{"compound": "thermal ALD of Ru on Ru(0001) from Ru(tmm)(CO)3, then chd", "system": "doses: 10 Pa for 2 s then 100 Pa for 10 s, with 5 s purges, chd: 1,3-cyclohexadiene, tmm: trimethylenemethane", "method": "a mean-field microkinetic model on r2SCAN+rVV10//rev-vdW-DF2 (worse than guessing on published processes)", "remark": "this model missed its lab check; the model has no sink for the precursor's carbon, so any that stays limits growth; no growth of Ru, with solid C favoured; that may be false, as this functional puts deposition too far uphill; the precursor alone deposits more if its residues can form a compound", "net Ru growth per cycle (400 °C) [atoms/nm²]": 0.00}
{"compound": "thermal ALD of RuSi on Ru/Si-terminated CsCl-type RuSi(110) from Ru(chd)(CO)3, then SiHCl3, then H2", "system": "doses: 10 Pa for 2 s then 100 Pa for 10 s then 100 Pa for 10 s, with 5 s purges, chd: 1,3-cyclohexadiene", "method": "a mean-field microkinetic model on r2SCAN+rVV10//rev-vdW-DF2 (worse than guessing on published processes)", "remark": "this model missed its lab check; growth from the precursor alone may be false; the model has no sink for the precursor's carbon, so any that stays limits growth; some by-products' volatility is assumed; self-limited growth; the amount may depend on the film's assumed reach", "net Ru growth per cycle (400 °C) [atoms/nm²]": 0.76, "net Si growth per cycle (400 °C) [atoms/nm²]": 1.0}